Compound & Space group & System & Method & Remark & Result \\
\hline
a regular O atom near the interface of amorphous HfO2 on amorphous In3GaZn2O8 & - & 2.8 Å into the amorphous In3GaZn2O8 from interface 2, total charge +1, reaction: O-H → H on another O, sought towards the channel's middle & HSE06 hybrid DFT & one path at one site in one model; the products have a lower arrangement; not checked against measurements & barrier height for the reverse reaction 0.44 eV; ΔE = E$_{final}$ − E$_{initial}$ -0.40 eV \\
gaseous iPrNH2 & - & name: isopropylamine & r2SCAN-D4//ωB97X-D3(BJ) & this method's mean absolute error is over its lab check's limit & IP_vert 9.12 eV \\
Si(100)(2×1) saturated with one NH$_2$/H pair per dimer (all NH$_2$ on one side of the row) & - & butanethiol adsorbed, A = 1.18 nm² per cell & r2SCAN+rVV10 & not checked against measurements & adsorption energy of the intact molecule, negative when bound -0.54 eV \\
amorphous InGaZnO4 of low density (5.53 g/cm³) & - & Ga atom (bonded to 4 O at 1.82 to 1.88 Å), defect-free, quenched sample 6 & r2SCAN meta-GGA & such values missed their lab check; a learned potential made the glass & C_Q(⁷¹Ga) -15.4 MHz; asymmetry η$_Q$ of the quadrupole coupling tensor 0.57 \\
gallium arsenide (GaAs) & F-43m & glide on (111) with slip vector 1/2[1-10], shuffle set, normal strain of −3% (negative = compressive), energies as enthalpies at that constant normal stress & PBEsol on r2SCAN geometries & not checked against measurements & unstable stacking energy, atoms relaxed only perpendicular to the fault plane 1156 mJ/m² \\
the gas-phase dissociative ionization e⁻ + In(CH2SiMe3)Cl2 → In(CH2SiMe3)Cl + Cl⁺ + 2 e⁻ & - & - & B2GP-PLYP-D3(BJ)//ωB97X-D3(BJ) & not checked against measurements & thermochemical threshold at 0 K 16.75 eV \\
Cl-for-O substitution in amorphous In-Ga oxide with 1 In to every 2 Ga & - & charge -1, as a chloride ion, with two electrons trapped near it, with Cl bonded to Ga at 2.27 Å & r2SCAN meta-GGA & a learned potential made the glass; in a larger cell the conduction band may take its electrons & highest defect-mode frequency in the harmonic, fixed-host approximation 292 cm-1; AIM charge q(Cl) of that atom -0.64 e \\
Sc-doped wurtzite GaN with Sc on 25% of cation sites & - & (0001) epitaxial film, +1% biaxial strain, alloy modeled by one Ga$_{36}$Sc$_{12}$N$_{48}$ SQS & r2SCAN+rVV10 & - & effective coordination number around Ga 4.0; average bond length of Ga 1.963 Å; effective coordination number around Sc 4.0; average bond length of Sc 2.085 Å; effective coordination number around N 3.9; average bond length of N 1.986 Å \\
single Hf atom adsorbed on a suspended h-BN monolayer & - & - & HSE06 hybrid DFT & not checked against measurements & binding energy of the free neutral atom to the sheet (positive if bound) 0.32 eV \\
freestanding (100)-oriented antipolar Pbca ZrO$_2$ thin film with a thickness of 6 cation layers & - & indices in the a, b, c = 10.1, 5.3, 5.1 Å setting, adsorbate-free & one-shot HSE06 on r2SCAN+rVV10 orbitals and geometries & this method missed its lab check; the k-mesh can miss a band edge & average bulk-referenced IP of the two surfaces 8.52 eV \\
the gas-phase ion-pair formation e⁻ + SiMe3(OEt) → SiMe2(OEt)⁺ + CH3⁻ + e⁻ & - & - & CCSD(T)//ωB97X-D3(BJ) & not checked against measurements & thermochemical threshold at 0 K 9.85 eV \\
decomposition of surface-bound CHCHCHCHCHC to surface-bound CCHCHCHCHC and hydrogen adatom on Rh(111) & - & - & RPBE//rev-vdW-DF2 & not checked against measurements & reaction energy relative to isolated adsorbed species, without coadsorbate interactions -0.20 eV \\